At the DD-PBE0 on HSE06 geometries level, a Pt-for-Si substitution (PtSi) in 4H-silicon carbide (4H polytype, charge -2, spin 1, on the hexagonal site of Si, about C3v symmetry, nucleus: Pt with 4 C at 2.09 to 2.13 Å, part of the defect and with the most spin) (remark: transition-metal guests' couplings missed their lab check; the ground state is unsure; much of the isotropic part may be the PAW potential's error; the orbital term is left out, and may be large) shows an isotropic ¹⁹⁵Pt hyperfine coupling a of -402 MHz.